Simulation summary

We ran DFT (r2SCAN) on Y3CSb in P4/mbm and found that its intraband plasma frequency is 3.29 eV, its Fermi velocity vF (rms) is 3.59 ×10⁵ m/s, its ρ·λ is 18.1 ×10⁻¹⁶ Ω m², its minimum plasma frequency is 3.06 eV, its Drude plasma energy (maximum over directions) is 3.71 eV and its ρλ product along the best axis is 13.1 ×10⁻¹⁶ Ω m².
When CaYAl in P63/mmc is calculated with DFT (r2SCAN), the mean atoms-in-molecules (AIM) charge on Ca is 1.20 e, the mean atoms-in-molecules (AIM) charge on Y is 1.25 e and the mean atoms-in-molecules (AIM) charge on Al is -2.45 e.
When orthorhombic CuCoPtS₄ in Imma, #74 is calculated with DFT (r2SCAN), the CBM effective mass is 0.59 m₀.
We ran DFT (r2SCAN) on orthorhombic NbCu₃ in Pmmn, #59 (remark: metallic, and in good metals electrons carry most of the heat) and found that its bulk modulus divided by modulus of rigidity is 3.00, its longitudinal wave speed cL is 5.38 km s⁻¹, its speed of sound (transverse waves) is 2.58 km s⁻¹, its vm is 2.91 km s⁻¹, its characteristic Debye temperature Θ is 367 K and its minimum lattice contribution to the thermal conductivity is 1.1 W m-1 K-1.
We ran r2SCAN+rVV10 on orthorhombic Cs₂AgI₅ in Fmmm, #69 and found that its convex hull distance ΔE_hull is 38 meV atom⁻¹, its atomization energy per atom is 2.46 eV atom⁻¹, its crystallographic density Dx is 4.58 g cm⁻³ and its ΔHf (incl. SOC) is -0.950 eV atom⁻¹.
When Ba2InIrO6 in C2/m is calculated with DFT (r2SCAN), the onset of opposite-spin states below the top of the valence band is 0.33 eV and the opposite-spin conduction band edge above the CBM is 1.81 eV.
We ran r2SCAN+rVV10 on monoclinic K₂CeMgTe₄ in P2/m, #10 and found that its ⟨V_Bader⟩(K) is 22.4 Å3, its ⟨V_Bader⟩(Ce) is 21.2 Å3, its ⟨V_Bader⟩(Mg) is 7.2 Å3 and its ⟨V_Bader⟩(Te) is 50.6 Å3.
We ran r2SCAN+U on monoclinic Ba₂Mn₂PO₃F₇ in P2₁/c, #14 and found that its net magnetization is 0.0 Bohr magnetons per atom.